{"compound": "C2 Mg1 N4 Zn1", "space_group": "R-3m, No. 166", "method": "r²SCAN+rVV10", "net moment [μB/atom]": 0.00}
{"compound": "I6 K2 Pt1", "space_group": "P4/mnc, No. 128", "method": "r²SCAN", "net moment [μB/atom]": 0.00}
{"compound": "Ni3 Rb1 S4", "space_group": "P6/mmm, No. 191", "method": "GGA-PBE", "net moment [μB/atom]": 0.12}
{"compound": "Lu1 Na1 O8 W2", "space_group": "I-4, No. 82", "method": "r²SCAN", "net moment [μB/atom]": 0.00}
{"compound": "Rb2NaScF6", "space_group": "Fm-3m", "method": "GGA-PBE", "net moment [μB/atom]": 0.00}
{"compound": "FeNiB", "space_group": "P4/mbm", "method": "r²SCAN", "net moment [μB/atom]": 0.88}
{"compound": "B1 Ni2", "space_group": "I4_1/amd, No. 141", "method": "r²SCAN", "net moment [μB/atom]": 0.00}
{"compound": "double perovskite Ba2ScNbO6", "space_group": "Fm-3m", "method": "r²SCANh", "net moment [μB/atom]": 0.00}
{"compound": "Ba3In2O5Te", "space_group": "P4/mmm", "method": "HSE", "net moment [μB/atom]": 0.00}
{"compound": "Gd2 Mg1 Si2", "space_group": "P4/mbm, No. 127", "method": "r²SCAN", "net moment [μB/atom]": 0.00}
{"compound": "R8 Si", "space_group": "R-3", "method": "r²SCAN", "net moment [μB/atom]": 0.00}
{"compound": "Ag2CuMnO4", "space_group": "P2/m", "method": "r²SCAN+U", "net moment [μB/atom]": 0.25}